Crystal & Space group & System & Method & Remark & Result \\
\hline
Cs2MnBr6 & Fm-3m & (111) surface, 12.2 Å film & HISS & - & ionization energy 7.23 eV \\
TiSn3S4Se4 & Pm & neutral vacant S site (site 1 of 4), 24-atom supercell & DFT-LDA & - & computed gap between filled and empty levels 0.000 eV \\
Ta4AlGe & I422 & (100) slab, film 9.4 angstroms in thickness & PET-OMAD-S (machine-learned potential) & - & surface energy 2.74 J/m2 \\
TiFe7 & Im-3m & neutral vacant Fe site (next to 6 Fe and 2 Ti), 32-atom supercell & DFT (PBEsol) & doubtful & density of states within about 0.4 eV of the Fermi level 0.897 states/eV per atom; spin polarisation near the Fermi level 13.10 %; net spin moment of the cell 50.41 μB; largest spin moment on one atom 2.278 μB \\
Ta4WMn5 & P4/mmm & (101) surface, 11.8 Å film & r2SCAN meta-GGA & - & mean distance to the nearest neighbour 2.518 Å; distance between the film's outermost nuclei 11.01 Å; shortest distance between two atoms 2.342 Å \\
ilmenite-type zinc metatitanate & - & (10-11) slab, film 12.5 angstroms in thickness & DFT (PBEsol) & - & electron affinity 3.89 eV \\
BaSrTe2 & R3m & - & PET-MAD-S 1.6 (machine-learned potential) & - & lowest optical phonon at the zone centre (negative if imaginary) 75.07 cm⁻¹ \\
PdIn & C2/m & (100) slab, film 6.6 angstroms in thickness & r2SCAN meta-GGA & - & work function 4.26 eV \\
Pd4Si & P4/nbm & (100) slab, film 11.0 angstroms in thickness & HSE06 hybrid DFT & - & work function 4.32 eV \\
CaGa4 & I4/mmm & (100) slab, film 10.8 angstroms in thickness & HSE06 hybrid DFT & doubtful & density of states within about 0.2 eV of the Fermi level 0.301 states/eV per atom \\
CdPtRh2O6 & Cmmm & F-on-O substitution (2-fold site), site fraction 1/24 & WC & doubtful: it includes the strain energy of another functional's geometry & substitution energy -1.13 eV \\
NaAlH4 & I41/a & (101) surface, 4.5 Å film & evGW0@PBEsol & doubtful & computed band gap 8.99 eV \\